DFT results

With PBE0-D3(BJ)//ωB97X-D3(BJ), we obtain for the gas-phase dissociative electron attachment e⁻ + MoMe(CO)2 → Mo(CO)2 + CH3⁻ (remark: not checked against measurements; a ground state's spin is unsure) a thermochemical threshold energy at 0 K of 2.60 eV. Calculations on the reaction Ru(tmm)(CO)3* + O* → Ru(CH2C(CH)CH2)(CO)3* + OH* on Ru(0001) precovered with 5.0 O per nm² (1.59 nm² cell, tmm: trimethylenemethane) with rev-vdW-DF2 yield a C-H distance in the transition state (breaking bond) of 1.53 Å, a H-O distance in the transition state (forming bond) of 1.24 Å, a magnitude of the transition state's imaginary frequency (rigid slab) of 1471 cm-1, a net Bader charge on the adsorbate in the transition state of -1.39 e and a zero-point correction to the forward barrier of -0.11 eV. With HSE, we obtain for a B interstitial in bixbyite Dy2O3 a distance from the B atom to its nearest neighbour, O (charge +3) of 1.38 Å, a distance from the B atom to its nearest neighbour, O (charge +1) of 1.40 Å, a distance from the B atom to its nearest neighbour, O (charge 0) of 1.48 Å and a distance from the B atom to its nearest neighbour, O (charge -1) of 1.56 Å. With ωB97M-V/SMD//B3LYP-D4 with no outer waters, we obtain for the aqueous conversion of [Zn(C2H6O2)(H2O)4]²⁺ (octahedral, singlet, ligand bound by 2 alcohol OH, protonated at coordinated alcohol O ×2) to [Zn(C2H6O2)(H2O)5]²⁺ (octahedral, singlet, ligand bound by 1 alcohol OH, protonated at alcohol O and coordinated alcohol O) (balanced by liquid water; ligand, in any protonation state: ethylene glycol) (remark: not checked against measurements) a standard Gibbs energy change at 25 °C of 14.4 kJ/mol. Calculations on the complex formed by a H interstitial and a vacant O site in monoclinic HfO2 (charge -2, spin 1/2, on the O site with 4 Hf at a mean 2.20 Å, about C1 symmetry, nucleus: Hf with 7 O at 2.05 to 2.33 Å and 1 H at 2.49 Å, 5.67 Å from the atom with the most spin) with r²SCAN on HSE06 geometries (remark: hardly checked against measurements for such a metal; the orbital term is left out, and may be large; the isotropic part lacks core polarization) yield an isotropic ¹⁷⁷Hf hyperfine coupling a of 11.5 MHz and an axial ¹⁷⁷Hf hyperfine coupling b (A∥ = a + 2b) of 0.19 MHz. Calculations on Sb on the Ga site in α-Ga2O3 in R-3c, No. 167 (net charge +2 per defect, number density 1 x 10^20/cm^3, scattering by free charge carriers excluded) with r²SCAN + T-matrix and Boltzmann transport (remark: this method missed its lab check on dopants that give free carriers; the defect's scattering is probably a little low) yield a lattice thermal conductivity at 300 K (perpendicular to c) of 15.0 W/(m K) and a lattice thermal conductivity at 300 K (along c) of 15.8 W/(m K). With r²SCAN+rVV10//rev-vdW-DF2, we obtain for SiH3SiHSiH3 adsorbed on Si-terminated C54-TiSi2(111) precovered with 8.8 Si per nm² (1.36 nm² cell) (remark: the same calculation in rev-vdW-DF2 missed its lab check on clean surfaces) a formation energy (against SiH4(g) and H2(g)) of -0.86 eV and a change in adsorption energy from the clean surface (positive if weaker) of -0.19 eV. Calculations on an O atom (neighbours Ga at 1.85 Å (which has 4 O), Ga at 1.99 Å (4 O), Zn at 1.99 Å (4 O), In at 2.37 Å (5 O); 2.45 Å from the defect) at an O vacancy (charge 0; the missing O was bonded to 2 In and 1 Ga; nearest metals In at 1.6 Å, Ga at 1.9 Å, In at 2.0 Å, Ga at 3.2 Å and Ga at 3.2 Å) in amorphous In-Ga-Zn-O (In:Ga:Zn = 1:3:2) (broadening of 1 eV, energy axis shifted so the ZnO peak matches experiment) with r²SCAN with a full core hole (remark: such values missed their lab check; a learned potential made the glass) yield an onset of the O K-edge absorption (where the cross-section reaches 0.25 Mb) of 531.83 eV, a centroid of the O K-edge absorption (over 528 to 548 eV) of 538.55 eV, a peak energy of the O K-edge absorption (1st of 2 peaks) of 536.6 eV and a peak energy of the O K-edge absorption (2nd of 2 peaks) of 545.5 eV. Calculations on the breakup of surface-bound CH3OH into adsorbed CH3 and OH fragments on the (111) face of rhodium already carrying 6.0 CO per square nanometer (cell cross-section 1.01 nm^2) with optB88-vdW//rev-vdW-DF2 (remark: the same calculation in rev-vdW-DF2 missed its lab check on clean surfaces' barriers) yield an activation barrier from the adsorbed reactant of 1.69 eV, a reverse activation barrier from the separately adsorbed products of 1.47 eV, an energy of the transition state relative to the gas-phase reactant of 0.54 eV and an energy of the transition state less that on the clean surface, both relative to the gas of -0.59 eV. With ωB97M-V//PBE0-D3(BJ), we obtain for the gas-phase reaction CH2CHCHCCCH2 → CH2CCHCCCH2 + H (remark: not checked against measurements) a reaction enthalpy at 298 K of 373.6 kJ/mol. With harmonic transition-state theory on optB88-vdW//rev-vdW-DF2, we obtain for the reaction Ni(cyclo[CCHCHCHCH])(Cp)* → Ni(Cp)* + cyclo[CCHCHCHCH]* on Ni-terminated δ-Ni2Si(100) (axes b < a < c) (remark: the same calculation in rev-vdW-DF2 missed its lab check on barriers) a log10 of the forward rate constant in s⁻¹ (200 °C) of 6.9, a log10 of the forward rate constant in s⁻¹ (300 °C) of 8.0, a log10 of the forward rate constant in s⁻¹ (400 °C) of 8.7 and a log10 of the backward rate constant in s⁻¹ (300 °C, per site at unit coverages) of 12.3. With r²SCAN with half a core hole, we obtain for an O atom (neighbours Ga at 1.85 Å (which has 4 O), Ga at 1.89 Å (4 O), Zn at 1.93 Å (4 O); 3.27 Å from the defect) at an O vacancy (charge +2; the missing O was bonded to 2 In and 1 Zn; nearest metals In at 2.2 Å, Ga at 2.4 Å, Zn at 2.7 Å, Ga at 3.0 Å and In at 3.0 Å) in InGaZnO4 in the amorphous phase (broadening of 1 eV, energy axis shifted so the ZnO peak matches experiment) (remark: such values missed their lab check; a learned potential made the glass) an onset of the O K-edge absorption (where the cross-section reaches 0.25 Mb) of 533.13 eV, a centroid of the O K-edge absorption (over 528 to 548 eV) of 539.07 eV and a peak energy of the O K-edge absorption (the only peak) of 537.6 eV.